Calculated properties

When a surface Ru atom (bonded to 9 Ru, and to F of the adsorbate; level with the adsorbate-free surface's top heavy atom) beside intact adsorbed CF2 on adsorbate-free Ru (0001) facet (adsorbate coverage of 0.99 per nm²) is calculated with r2SCAN+rVV10, the smallest bonded Ru–Ru distance is 2.56 Å, the longest Ru–Ru bond is 2.75 Å and the Ru–F bond length to the adsorbate is 2.38 Å.